Crystal	System	Functional	Remark	Result
amorphous InGaZnO4 (cooled at 270 K/ps)	hydroxyl's O at interstitial H (charge -1; with two electrons trapped on metals)	r²SCAN ΔSCF	a learned potential made the glass; some sites may ionize in a larger cell; some sites aren't minima in HSE06; most sites include a lasting rearrangement of the glass; most sites are probably less stable than at charge +1	site-to-site variation (1σ) in the O 1s core-level shift across 34 sites 0.53 eV
amorphous In-Ga oxide (In:Ga = 3:1)	O atom (of those within 4 Å) whose 1s level changes most at an O vacancy holding one H (charge +1)	HSE06 ΔSCF on r²SCAN geometries	not checked against measurements; a learned potential made the glass; some sites aren't minima in HSE06; some sites include a lasting rearrangement of the glass	site-to-site variation (1σ) in the O 1s core-level shift across 24 sites 0.36 eV
amorphous gallium zinc oxide with an atomic Ga:Zn ratio of 5:1	O atom (of those within 4 Å) whose 1s level changes most at an O vacancy holding one H (charge +1)	r²SCAN ΔSCF	not checked against measurements; a learned potential made the glass; some sites include a lasting rearrangement of the glass	site-to-site variation (1σ) in the O 1s core-level shift across 24 sites 0.56 eV
amorphous Ga-Zn oxide (Ga:Zn = 2:1)	O atom (of those within 4 Å) whose 1s level changes most at interstitial H (charge -1)	LAK ΔSCF on r²SCAN geometries	not checked against measurements; a learned potential made the glass; some sites include a lasting rearrangement of the glass; most sites probably have a lower form	site-to-site variation (1σ) in the O 1s core-level shift across 32 sites 0.44 eV
amorphous mixed oxide of indium, gallium and zinc in the atomic proportions 1:3:6	O atom (of those within 4 Å) whose 1s level changes most at an O vacancy (charge +2)	r²SCAN ΔSCF	not checked against measurements; a learned potential made the glass; some sites aren't minima in HSE06; most sites include a lasting rearrangement of the glass	site-to-site variation (1σ) in the O 1s core-level shift across 37 sites 0.53 eV
amorphous indium zinc oxide with an atomic In:Zn ratio of 1:1	O atom (of those within 4 Å) whose 1s level changes most at an O vacancy (charge +2)	HSE06 ΔSCF on r²SCAN geometries	not checked against measurements; a learned potential made the glass; some sites aren't minima in HSE06; some sites include a lasting rearrangement of the glass	site-to-site variation (1σ) in the O 1s core-level shift across 32 sites 0.41 eV
amorphous mixed oxide of indium, gallium and zinc in the atomic proportions 2:1:1	hydroxyl's O at an O vacancy holding two H (charge +2)	HSE06 ΔSCF on r²SCAN geometries	a learned potential made the glass; some sites include a lasting rearrangement of the glass	site-to-site variation (1σ) in the O 1s core-level shift across 8 sites 0.37 eV